Calculated properties

Formula, Symmetry, Case, Theory, Result
TiVO4, I-4m2, +2.25% shear strain between [110] and [001], GGA-PBE, density of states within about 0.2 eV of the Fermi energy 0.547 states/eV per atom; spin polarisation of the electronic states near the Fermi level 95.38 %; highest spin magnetic moment among all atomic sites 0.788 μ_B; elastic strain energy 0.921 meV/atom; shear stress σ_s 1.197 GPa
Na6ZnSn2, C2/m, -, GGA-PBEsol, density of states within about 0.2 eV of the Fermi energy 0.107 states/eV per atom
Hf₂P₃I₃, "Pm, no. 6", -0.8% isotropic strain within the (001) plane, LDA, density of states within about 0.2 eV of the Fermi energy 0.200 states/eV per atom
VNbO₄, "Cmmm, no. 65", uniaxial strain ε = -2% along [100], GGA-PBEsol, density of states within about 0.2 eV of the Fermi energy 0.646 states/eV per atom; spin polarisation of the electronic states near the Fermi level 85.38 %; highest spin magnetic moment among all atomic sites 1.521 μ_B; elastic strain energy 6.808 meV/atom; σ_uniaxial (tensile > 0) -8.722 GPa